Computed values

We ran MACE-MPA-0 (machine-learned potential) on ordered Si₀.₅Ge₂.₅N₄ (R3̄m) and found that its modulus of rigidity (Hill average) is 160.3 GPa, its E_VRH is 381.8 GPa, its highest zone-center phonon frequency of the computed cell is 804.0 cm^-1, its E_mix (ref. Si₃N₄ and Ge₃N₄, both Fd3̄m) is -0.426 meV/atom, its polycrystalline Poisson's ratio ν (Hill average) is 0.191 and its Vickers hardness HV from an empirical formula is 24.20 GPa.